Simulation summary

formula, space group, functional, cell volume per atom [Å3/atom]
HfPtSSe3, No. 156, rVV10, 23.6
CsRbGa2O4, I-4, MACE-MPA-0 (machine-learned potential), 17.8
Ge3S2Se4, No. 164, BEEF-vdW, 24.4
MgHfN2, No. 156, DFT-HSE06, 12.4